HSE06 ΔSCF on r2SCAN+rVV10 geometries predicts that a Si atom (in C6H18SbSi2Zn; bonded to 3 C and Sb; one of 2 alike) of the adsorbed product of the step O-ZnCl* + Sb(SiMe3)3 → O-Zn(Sb(SiMe3)2)* + SiMe3Cl (earlier: ZnCl2 binds at O-H and loses Cl as HCl) on α-cristobalite SiO2(101) with 4.9 single silanols per nm² (coverage 0.61 per nm²) (remark: its lab check passed, but had no case like this; the product may have lower forms; less sure, as electrons probably drifted into a level that the hole pulls down) has an E$_{B}$(Si 2p3/2) (adsorbate-free surface E$_{vac}$ = 0, calibrated to one experimental line) of 105.46 eV and an E$_{B}$(Si 2p3/2) − E$_{B}$(substrate Si 2p3/2) of -3.23 eV.
r2SCAN ΔSCF on r2SCAN+rVV10 geometries predicts that a Si atom (in I3Si; bonded to 3 I, and to O of the surface) of reacted SiI4 (split into I3Si (on Hf and O) and I (on Hf)) on hydroxylated monoclinic HfO2(-111), with 2.3 terminal OH and 2.3 bridging OH per nm² (coverage 0.76 per nm²) (remark: its lab check passed, but had no case like this; other products may be lower) has an E$_{B}$(Si 2p3/2) (adsorbate-free surface E$_{vac}$ = 0, calibrated to one experimental line) of 107.80 eV.
r2SCAN ΔSCF on r2SCAN+rVV10 geometries predicts that a surface Si atom (bonded to 3 N, and to As of the adsorbate; 0.3 Å below the adsorbate-free surface's top heavy atom) beside reacted AsH3 (split into AsH (on N and Si), H (on Si) and H (on N)) on bare β-Si3N4(0001) (coverage 0.67 per nm²) (remark: its lab check passed, but had no case like this; the surface is metastable, as it has a lower form; other products may be lower) has an E$_{B}$(Si 2p3/2) (adsorbate-free surface E$_{vac}$ = 0, calibrated to one experimental line) of 106.61 eV, an E$_{B}$(Si 2p3/2) − E$_{B}$(substrate Si 2p3/2) of -0.20 eV, an initial-state component of the Si 2p3/2 binding energy shift with respect to the substrate line of 0.07 eV and a final-state contribution to the Si 2p3/2 core-level shift relative to the substrate peak of -0.27 eV.